Simulation summary

Formula, Space group, Method, Result
Rh2CuSn, #139, PBEsol+DMFT, maximum PM-phase persistent d-shell moment 0.044 μB; largest instantaneous d-electron local moment 1.135 μB; ratio of the quasiparticle effective mass to the band mass 1.142
Au3InSb, #187, r2SCAN+rVV10, formation energy from the elements 0.1 eV per atom